formula  space group  system  functional  result
Si8CGe7  C2  +0.75% biaxial strain in the (001) plane  GGA-PBEsol  strain energy per atom 1.225 meV/atom; direction-averaged in-plane stress σ_ip (positive for tension) 1.375 GPa
MoW2Nb  Pm  -0.75% uniaxial strain along [100]  PET-MAD-S 1.6 (machine-learned potential)  strain energy per atom 0.714 meV/atom; uniaxial normal stress (compression negative) -1.889 GPa
ordered Cd0.5Hg0.5S0.5Te0.5  R3m  +2.25% shear strain between [1-100] and [0001]  PET-OMat-S (machine-learned potential)  strain energy per atom 0.433 meV/atom; shear component of the stress tensor 0.216 GPa
ordered MnP0.5As0.5  Pmn21  -3% biaxial strain in the (001) plane  MACE-MPA-0 (machine-learned potential)  strain energy per atom 17.38 meV/atom; direction-averaged in-plane stress σ_ip (positive for tension) -7.683 GPa